Sc6IrO12 [No. 148], carbon in an interstitial position by r2SCAN meta-GGA => ΔV on adding one C atom 11.5 Å3, C-induced change in net cell magnetic moment (one atom added) 0.00 μB
NiZnSb [F-43m], interstitial C by r2SCAN meta-GGA => ΔV on adding one C atom 16.1 Å3, C-induced change in net cell magnetic moment (one atom added) 0.00 μB
HfZr2N4 [No. 63], carbon in an interstitial position by r2SCAN meta-GGA => ΔV on adding one C atom 5.4 Å3, C-induced change in net cell magnetic moment (one atom added) 0.00 μB
Zn5Te4Se [No. 156], carbon in an interstitial position by r2SCAN+rVV10 => ΔV on adding one C atom 10.2 Å3, C-induced change in net cell magnetic moment (one atom added) 0.00 μB